Simulation summary

Formula & Space group & Case & Theory & Remark & Initial-state As 3d core-level shift (CLS, binding-energy scale) from the perfect lattice for one atom in the shell 2.6 Å from the defect center, ranked 3rd of the shell's 3 site classes by decreasing value [eV] & Mean initial-state As 3d binding energy shift from the pristine crystal for 2 atoms at 2.6 Å from the defect centre, 2nd highest in value of 3 inequivalent sets there [eV] & Initial-state ΔEB(As 3d), defective minus perfect crystal, for a single atom 2.6 Å from the defect centre (highest signed value of 3 site types there) [eV] \\
\hline
CuAu-I ordered InGaAs2 & P-4m2, no. 115 & Ag substituting for Ga (Ag_Ga), (001) layers occupied alternately by In and Ga (in practice a mostly random solid solution), charge q = 0 & DFT-r2SCAN & such values missed their lab check; the ground state's spin is unsure; one k-point can split like atoms by about 0.3 eV & -0.25 & -0.12 & 0.03 \\